DFT results

K2Te2 in P63/mmc; DFT-r2SCAN; mass per unit volume: 3.29 g/cc; energy above the convex hull of competing phases: -13 meV/atom; cohesive energy: 2.58 eV per atom
orthorhombic ScPtAl in Pnma, (201) face; DFT-r2SCAN; WF: 3.79 eV
tetragonal ordered Mg0.5Cd0.25Zn0.25S in I-42m; DFT-HSE06; calculated bandgap: 3.46 eV
orthorhombic MgMnO4 in Cmcm; DFT-r2SCAN; bulk modulus B: 71 GPa
tetragonal BaNb4O6 in P4/mmm; r2SCAN with the coupling to phonons; Sommerfeld constant from r2SCAN with any spin-orbit coupling correction included: 6.65 mJ/(mol K²)
CsCOF3 in P21/c; HSE06+D3; calculated minimum vertical gap between the valence and conduction bands: 8.03 eV; mass per unit volume: 3.35 g/cc; energy above the convex hull of competing phases: -21 meV/atom
Cs3P7 in P41; DFT-r2SCAN; net spin moment: 0.00 μ_B/atom
triclinic Ag6(TeO6)(O2) in P-1; r2SCANh; net spin moment: 0.00 μ_B/atom
KPO2F2 in Pnma, (001) surface; DFT-r2SCAN; specific surface energy: 0.12 J m⁻²
Mn3Ru13 in Amm2; r2SCAN+DMFT at 600 K with a fixed double counting; change in resistivity ρ on lowering the assumed scattering rate from Γ to Γ/10: 36 %; thermoelectric power factor S²σ of the paramagnetic phase at 600 K from DMFT: 1.3 μW/(cm K²); electronic thermal conductivity κ_e in the paramagnetic state at 600 K from DMFT: 67.7 W/m·K
tetragonal Sc4ZrN5 in I4/mmm; anisotropic Eliashberg theory in r2SCAN; T_c (anisotropic Eliashberg, r2SCAN, any SOC correction included): 2.0 K
hexagonal cadmium hydroxychloride (Cd(OH)Cl) in P63mc; r2SCAN, of the electrons alone, at long wavelengths; birefringence magnitude: 0.065; RI: 1.838
Ba4Ge2Te5Se3 in P1; an optimally tuned hybrid (PBE-based); tuned fraction of short-range exact exchange: 32.7 %; mean-square spread of the Wannier orbital chosen for optimal tuning: 3.23 Å²
trigonal Bi4InTe7 in P-3m1; r2SCAN+rVV10; signed spin polarisation of the current (majority +, minority −): 0.00 %; v_F (rms): 2.14 10⁵ m/s; minimum plasma frequency over all directions: 0.76 eV; ρλ: 91.6 10⁻¹⁶ Ω m²; (ρλ)_min (best transport axis): 74.8 10⁻¹⁶ Ω m²; highest ρλ among the transport axes: 166.4 10⁻¹⁶ Ω m²
tetragonal LaAgAl6 in P4/mmm; DFT-r2SCAN; mass per unit volume: 4.18 g/cc; energy above the convex hull of competing phases: 32 meV/atom; cohesive energy: 3.81 eV per atom; density of states at the Fermi level: 0.25 per eV per atom
Sr2Au9Zn3 in C222, (010) surface; r2SCAN+rVV10; specific surface energy: 0.96 J m⁻²